Calculations on F_O (next to 1 Hf) in TiHfPb2O6 [Pmm2] (8.33% F-doped) with PBE yield a unit-cell edge length a of 4.060 Å, a lattice parameter b of 8.132 Å, a unit-cell parameter c of 4.350 Å and an average nearest-neighbor distance at the doped site of 2.123 Å.